Simulation summary

| compound | symmetry | functional | result |
|---|---|---|---|
| orthorhombic WCrPt<sub>2</sub> | Pmm2, #25 | DFT-r2SCAN | ρ 17.39 g/cc; cohesive energy E<sub>c</sub> 5.97 eV per atom; DOS at the Fermi level 0.89 per eV per atom |
| monoclinic La<sub>2</sub>CoO<sub>3</sub>F<sub>3</sub> | C2/c, #15 | DFT-r2SCAN | ρ 6.35 g/cc; energy relative to competing phases 167 meV/atom; cohesive energy E<sub>c</sub> 5.92 eV per atom |
| NpCoB4 | Cmmm | DFT-r2SCAN | ρ 9.86 g/cc; energy relative to competing phases -25 meV/atom; cohesive energy E<sub>c</sub> 6.18 eV per atom; DOS at the Fermi level 0.15 per eV per atom |
| orthorhombic BaFe<sub>2</sub>N<sub>3</sub> | Cmc2<sub>1</sub>, #36 | DFT-r2SCAN | ρ 5.89 g/cc; energy relative to competing phases 55 meV/atom; cohesive energy E<sub>c</sub> 4.69 eV per atom; DOS at the Fermi level 0.33 per eV per atom |
| rhombohedral AgMo<sub>6</sub>S<sub>8</sub> | R-3, #148 | DFT-r2SCAN | ρ 5.68 g/cc; energy relative to competing phases 31 meV/atom; cohesive energy E<sub>c</sub> 4.75 eV per atom; DOS at the Fermi level 0.54 per eV per atom |
| monoclinic Ce<sub>2</sub>Mo<sub>2</sub>C<sub>3</sub> | C2/m, #12 | DFT-r2SCAN | ρ 7.94 g/cc; energy relative to competing phases -48 meV/atom; cohesive energy E<sub>c</sub> 6.37 eV per atom; DOS at the Fermi level 0.66 per eV per atom |
| Ra2FeMoO6 | Fm-3m, #225 | DFT-r2SCAN | ρ 8.48 g/cc; cohesive energy E<sub>c</sub> 5.50 eV per atom; DOS at the Fermi level 0.19 per eV per atom |
| rhombohedral CrWI<sub>6</sub> | R3, #146 | r²SCAN+rVV10 | ρ 5.95 g/cc; energy relative to competing phases 59 meV/atom; cohesive energy E<sub>c</sub> 2.96 eV per atom |
| hexagonal NaGdPb | P6<sub>3</sub>/mmc, #194 | DFT-PBE | ρ 7.51 g/cc; energy relative to competing phases 110 meV/atom; cohesive energy E<sub>c</sub> 2.85 eV per atom; DOS at the Fermi level 0.32 per eV per atom |
| L21 Co<sub>2</sub>VSi | - | DFT-PBE | ρ 7.16 g/cc; energy relative to competing phases 32 meV/atom; cohesive energy E<sub>c</sub> 5.43 eV per atom; DOS at the Fermi level 0.89 per eV per atom |
| orthorhombic YAlGe | Cmcm, #63 | DFT-PBE | ρ 5.09 g/cc; energy relative to competing phases -33 meV/atom; cohesive energy E<sub>c</sub> 4.46 eV per atom; DOS at the Fermi level 0.29 per eV per atom |
| monoclinic NaZnPO<sub>4</sub> | P2<sub>1</sub>/c, #14 | DFT-PBEsol | ρ 3.16 g/cc |
| orthorhombic CsSrBr<sub>3</sub> | Pnma, #62 | DFT-r2SCAN | ρ 3.72 g/cc; cohesive energy E<sub>c</sub> 3.59 eV per atom |
| orthorhombic Ge<sub>2</sub>VO<sub>6</sub> | Pmn2<sub>1</sub>, #31 | r²SCAN+U | ρ 5.69 g/cc; energy relative to competing phases 7 meV/atom |
| KPdCrF6 | P42/mmc | r²SCAN+U | ρ 3.83 g/cc; energy relative to competing phases 32 meV/atom |
| tetragonal Rb<sub>2</sub>SbCl<sub>6</sub> | P4/mmm, #123 | DFT-PBE | ρ 2.90 g/cc; energy relative to competing phases -9 meV/atom; cohesive energy E<sub>c</sub> 2.81 eV per atom; DOS at the Fermi level 0.45 per eV per atom |
| tetragonal Ti<sub>4</sub>O<sub>5</sub> | I4/m, #87 | DFT-r2SCAN | ρ 5.00 g/cc; energy relative to competing phases 56 meV/atom; cohesive energy E<sub>c</sub> 6.61 eV per atom; DOS at the Fermi level 0.39 per eV per atom |
| monoclinic KBiAs | C2/m, #12 | r²SCAN+rVV10 | ρ 5.19 g/cc; energy relative to competing phases 62 meV/atom; cohesive energy E<sub>c</sub> 2.53 eV per atom; DOS at the Fermi level 0.05 per eV per atom |
| orthorhombic Tl<sub>2</sub>Cu<sub>6</sub>Zn<sub>2</sub>Te<sub>9</sub> | Immm, #71 | DFT-r2SCAN | ρ 6.84 g/cc; cohesive energy E<sub>c</sub> 2.85 eV per atom; DOS at the Fermi level 0.313 per eV per atom |
| CsMgFeS3 | C2/m | r²SCAN+rVV10 | ρ 3.16 g/cc; cohesive energy E<sub>c</sub> 3.92 eV per atom |
| MgFeAs | Pnma | DFT-r2SCAN | ρ 5.33 g/cc; energy relative to competing phases 121 meV/atom; cohesive energy E<sub>c</sub> 3.43 eV per atom; DOS at the Fermi level 0.39 per eV per atom |
| VReRuGe | P4/nmm | DFT-PBE | ρ 12.25 g/cc; energy relative to competing phases 99 meV/atom; cohesive energy E<sub>c</sub> 6.15 eV per atom; DOS at the Fermi level 0.27 per eV per atom |
| orthorhombic Ca<sub>2</sub>MnPdSi | Cmcm, #63 | DFT-r2SCAN | ρ 4.10 g/cc; energy relative to competing phases 22 meV/atom; cohesive energy E<sub>c</sub> 3.81 eV per atom; DOS at the Fermi level 0.23 per eV per atom |
| monoclinic InAlTe<sub>3</sub> | Cm, #8 | DFT-r2SCAN | ρ 4.36 g/cc; cohesive energy E<sub>c</sub> 3.05 eV per atom |